{"compound": "ZnTlAlSe₃Te", "space_group": "P1", "system": "-1.5% (001) biaxial strain", "method": "PET-MAD-S 1.6 (machine-learned potential)", "remark": "without LO-TO splitting", "highest Γ-point phonon frequency [cm^-1]": 352}
{"compound": "Al₂ScPd₃", "space_group": "P4/mmm", "method": "PET-OMAD-S (machine-learned potential)", "remark": "without LO-TO splitting", "highest Γ-point phonon frequency [cm^-1]": 299}
{"compound": "Sc₂ZrIn", "space_group": "P4/mmm", "system": "+1% (001) biaxial strain", "method": "LDA", "remark": "without LO-TO splitting", "highest Γ-point phonon frequency [cm^-1]": 220}
{"compound": "Si₃C", "space_group": "P3̄m1", "system": "under uniaxial strain of +3% in the [112̄0] direction, other dimensions fixed", "method": "HSE06", "remark": "without LO-TO splitting", "highest Γ-point phonon frequency [cm^-1]": 769}
{"compound": "SrYScTe4", "space_group": "P2/m", "system": "+1.6% biaxial strain in the (001) plane", "method": "PBEsol", "remark": "without LO-TO splitting", "highest Γ-point phonon frequency [cm^-1]": 215}
{"compound": "ordered NiSn₁.₂₅Ge₀.₇₅", "space_group": "P4̄3m", "system": "+1.6% strain applied along the [001] axis", "method": "r2SCAN", "remark": "without LO-TO splitting", "highest Γ-point phonon frequency [cm^-1]": 216}
{"compound": "CaAlNi₄", "space_group": "F4̄3m", "method": "r2SCAN", "remark": "without LO-TO splitting", "highest Γ-point phonon frequency [cm^-1]": 327}
{"compound": "BeCdGe₂As₄", "space_group": "I4̄", "method": "PBEsol", "remark": "without LO-TO splitting", "highest Γ-point phonon frequency [cm^-1]": 481}